Computed values

DFT-r2SCAN gives substitutional Mn on the In site in cubic InAl₃P₄ [P4̄3m] (ordered alloy) a minimum Mn–P interatomic distance in charge state +1 of 2.34 Å, an off-center displacement of Mn (charge state +1) of 0.03 Å, a minimum Mn–P interatomic distance in charge state 0 of 2.38 Å, an off-center displacement of Mn (charge state 0) of 0.01 Å, a minimum Mn–P interatomic distance in charge state -1 of 2.43 Å and an off-center displacement of Mn (charge state -1) of 0.00 Å.